DFT results

one Fe atom on a substrate-free GaS single layer with an isolated S vacancy in the uppermost S plane was studied in RPBE on r2SCAN+rVV10 geometries (remark: the same calculation in r2SCAN+rVV10 missed its lab check), where its binding energy (at its deepest site, against the free atom, positive if bound) equals 3.71 eV, its energy relative to the free atom (at the transition state for passing through) equals -0.86 eV, its energy relative to an adatom on the pristine sheet (at its deepest site) equals -3.40 eV and its energy relative to an adatom on the pristine sheet (at the transition state for passing through) equals -0.56 eV.

Technetium incorporated on the gallium sublattice in monoclinic InGaZnO4 (P2/m) (Ga and Zn ordered in rows, charge +2, spin 1, about Cs symmetry, nucleus: O with 1 Tc at 1.94 Å and 3 In at 2.25 to 2.31 Å, 1.94 Å from the atom with the most spin) was studied in DFT-HSE06, where its principal ¹⁷O hyperfine value (smallest in size) equals -5.97 MHz, its principal ¹⁷O hyperfine value (middle in size) equals 6.88 MHz, its principal ¹⁷O hyperfine value (largest in size) equals -7.66 MHz and its core-polarization part of the isotropic ¹⁷O hyperfine coupling equals 5.95 MHz.

tetragonal ScCu2Si2 (I4/mmm) was studied in DFT-r2SCAN (remark: not checked against measurements), where its ballistic conductance per area (across the (001) plane) equals 0.387 ×10¹⁵ S/m², its ballistic conductance per area (across the (100) plane) equals 0.415 ×10¹⁵ S/m², its ballistic conductance per area (across the (110) plane) equals 0.400 ×10¹⁵ S/m², its ballistic conductance per area (across the (101) plane) equals 0.415 ×10¹⁵ S/m², its ballistic conductance per area (across the (111) plane) equals 0.399 ×10¹⁵ S/m² and its ballistic conductance per area (mean over all planes) equals 0.407 ×10¹⁵ S/m².

Within optB88-vdW//rev-vdW-DF2, the surface reaction cyclo[CH2CH2CH2CH2CH2CH2](ads) → cyclo[CH2CH2CH2CH2CH2CH](ads) + H(ads) on Ni(111) (remark: not checked against measurements) is found to have a reaction energy (each species adsorbed separately) of 0.33 eV.

La on Hf's site next to a vacancy of O in monoclinic HfO2 (P21/c) (on the O site with 3 Hf neighbours at a mean 2.08 Å, net spin 1 μB at charge +2 and 0 μB at charge +1) was studied in HISS (remark: from an extrapolated curve; such values missed their lab check), where its relaxation energy (charge +2, from the geometry of charge +1) equals 1.35 eV and its Huang Rhys factor (charge +2, from the geometry of charge +1) equals 45.

The oxygen vacancy in rutile TiO2 (charge +1, spin 1/2, about Cs symmetry, nucleus: O with 3 Ti at 1.75 to 2.03 Å, 2.03 Å from the atom with the most spin) was studied in DFT-HSE06 (remark: the defect's images may have set the spin's place; its structure isn't quite that of the measured centre), where its principal ¹⁷O hyperfine value (smallest in size) equals 1.33 MHz, its principal ¹⁷O hyperfine value (middle in size) equals 7.34 MHz, its principal ¹⁷O hyperfine value (largest in size) equals 9.80 MHz and its core-polarization part of the isotropic ¹⁷O hyperfine coupling equals -1.36 MHz.

Within DFT-PBEsol, Pca2₁ Hf0.5Zr0.5O2 with 3.12% Ca on cation sites, compensated by vacancies on 1.56% of O sites ((111) film, equibiaxial strain -2%, one SQS realization (Zr16Hf15CaO63), lowest unconstrained path found for polarization switching in 32 f.u.) (remark: not checked against measurements) is found to have a switching barrier of 27.3 meV per formula unit.

Within r2SCAN+rVV10 on rescaled r2SCAN geometries, phosphorus interstitial migration in hexagonal Ru (P63/mmc) (remark: not checked against measurements; the small cell strains the interstitial, raising its energy; the small cell strains the saddle, raising its energy) is found to have a migration barrier for diffusion along [001] (without zero-point energy) of 0.93 eV and a migration barrier for diffusion along [001] (with zero-point energy from r2SCAN) of 0.92 eV.

MeOH adsorbed on fluorinated bixbyite Y2O3(111), with 3.1 bridging F per nm² (coverage 0.52 per nm², intact) was studied in RPBE-D3//r2SCAN+rVV10 (remark: not checked against measurements), where its adsorption energy (negative if bound) equals -1.03 eV.

The reaction O-H* + HfCl4 → O-HfCl3* + HCl on native-oxide model for ruthenium consisting of a disordered RuO2 layer on Ru(0001) with 3.8 OH per square nanometre (slab cell with a surface area of 1.57 nm²) was studied in rev-vdW-DF2//r2SCAN+rVV10 (remark: not checked against measurements; its electronic state is in doubt; one patch of a glass that a learned potential made), where its reaction energy (from the separated reactants to the adsorbed products) equals -0.67 eV, its reaction energy (from the separated reactants to the separated products) equals -0.30 eV and its desorption energy of the gaseous product equals 0.37 eV.

Within r2SCAN+rVV10, a freestanding (111)-oriented Hf0.5Zr0.5O2 thin film 5 cation layers thick, cut from the ferroelectric orthorhombic Pca2_1 phase (c as the polar axis, Hf layers alternating with Zr layers, each surface carrying 5 adsorbed H2O per 45 Å²) (remark: not checked against measurements) is found to have an effective coordination number in cation layer 1 (counted from the polarization's positive face) of 6.5, an effective coordination number in cation layer 2 (counted from the polarization's positive face) of 6.5, an effective coordination number in cation layer 3 (counted from the polarization's positive face) of 6.6, an effective coordination number in cation layer 4 (counted from the polarization's positive face) of 6.6 and an effective coordination number in cation layer 5 (counted from the polarization's positive face) of 6.6.

A Zn atom (bonded to 4 O; 3.07 Å from the defect) at an O vacancy holding one H (charge -1; as H on metal; the missing O was bonded to 2 In, 1 Ga and 1 Zn; nearest metals Zn at 1.9 Å, In at 2.0 Å, In at 2.5 Å, Ga at 2.6 Å and Zn at 3.2 Å) in In-Ga-Zn oxide (amorphous, 2:1:2 metal atomic ratio) was studied in HSE06 on r2SCAN geometries (remark: such values missed their lab check; a learned potential made the glass; metals trap two of the electrons, and in HSE06 such forms are almost never as stable as charge +1; the sign means little, as η is near 1), where its quadrupole coupling C_Q of ⁶⁷Zn equals 18.3 MHz.

The initial uptake of (1-ethyl-1,4-cyclohexadiene)(ethylbenzene)ruthenium after the inhibitor butanal (100 Pa; a full layer wherever it stays) on bare (100)-oriented TiN relative to amorphous Si3N4 with surface group densities of 4.3 nm⁻² for NH2 and 4.3 nm⁻² for NH (partial pressure of the precursor: 10 Pa) was studied in transition-state theory on r2SCAN+rVV10 (no better than guessing on published processes) (remark: this method missed its lab check on sticking probabilities; first steps on ideal surfaces, not a film's selectivity; one patch of a glass that a learned potential made; the slab has a lower form; this approach missed its lab check on selectivity; uptake on Si3N4 is rough; uptake on TiN(100) may be too low), where its log10 of the uptake rate on TiN(100) over that on Si3N4 (250 °C) equals -34.2 and its log10 of the uptake rate on TiN(100) over that on Si3N4 (350 °C) equals -29.2.

The etch step (*N)2(*NH)Si(NH2) + H2O(g) → (*N)(*NH)Si(NH2)(OH) + *NH (H2O breaking the Si-N back bond (to *N)) on a-Si3N4 with 4.3 NH2/nm² and 4.3 NH/nm² (Si site with initial Si-N bond lengths of 1.71, 1.71, 1.81 and 1.85 Å, cleavage of the 1.85 Å bond, 1.16 nm² surface cell) was studied in HSE06-D3(BJ)//r2SCAN+rVV10 (remark: not checked against measurements; one patch of a glass that a learned potential made; one site of one small amorphous model; the surface is metastable, as it has a lower form), where its adsorption energy before reaction (negative if bound) equals -0.68 eV.

Within HSE06-D3//r2SCAN+rVV10, Ta(NMe2)5 adsorbed on amorphous SiO2 with 4.1 Si-CH3 per nm² (coverage 0.69 per nm², intact) (remark: not checked against measurements; one small patch, and a learned potential made the glass) is found to have an adsorption energy (negative if bound) of -0.85 eV.

Within r2SCAN+rVV10, perovskite SrSnO3 ((001) film at +1% biaxial strain, space group Pnma) (remark: not checked against measurements) is found to have a strain energy relative to the stress-free cell of 11.1 meV per formula unit and a mean in-plane stress (positive if tensile) of 2.8 GPa.